[r2SCAN] orthorhombic Ba4Au3Br (Cmmm): K_0 = 27 GPa
[r2SCAN] tetragonal Pd5GaAs (P4/mmm): K_0 = 169 GPa
[r2SCAN] orthorhombic DyNiGa (Pnma): K_0 = 100 GPa
[r2SCAN] orthorhombic FeZnGe (Pmmm): K_0 = 94 GPa
[r2SCAN] CuAgAu (C2/m): K_0 = 134 GPa
[r2SCAN+U] UGeO4 (I41/a): K_0 = 189 GPa
[r2SCAN+rVV10] orthorhombic RbPbPS4 (Pnma): K_0 = 22 GPa
[r2SCAN] cubic ScRuPtGa (F-43m): K_0 = 188 GPa
[r2SCAN] YAg5Zn2 (Immm): K_0 = 87 GPa
[r2SCAN] rhombohedral Mg2Fe3Sn (R-3m): K_0 = 90 GPa
[r2SCAN] keutschite (AgCu2AsS4): K_0 = 74 GPa
[r2SCAN] LaAu2Ge2 (P4/nmm): K_0 = 102 GPa